Computed values

NaFeO2 (R-3m), (11-20) surface, 4.3 Å film; RPBE; largest spin moment on one atom 2.661 μB
SSnTe (P3m1), nanosheet, 3-layer; r2SCAN+D3(BJ); density of states within about 0.2 eV of the Fermi level 0.288 states/eV per atom